Si–N bond cleavage in Si(NH2)(OH)2-NHSiH3 (a silicon nitride cluster model) by HF2⁻ with NH4⁺ in aqueous solution, associative mechanism, not the lowest pathway located, 3 additional explicit waters, preformed etchant complex at 1 mol/L
functional: r²SCAN-D4/SMD//B3LYP-D4
remark: this method missed its lab check; ωB97M-V's Si-N barriers are far below those from measured etch rates
largest free energy barrier at 25 °C measured from the reactants or any preceding minimum: 56.4 kJ mol⁻¹

solution-phase reaction [MoO(OH)4]⁻ + HF ⇌ [MoOF(OH)3(H2O)]⁻ in water
functional: ωB97M-V/C-PCM//B3LYP-D4 with no outer waters
remark: not checked against measurements, and ωB97M-V/SMD's mean absolute error on binding constants is 9.3 log units
logarithmic equilibrium constant log K at 25 °C: 5.5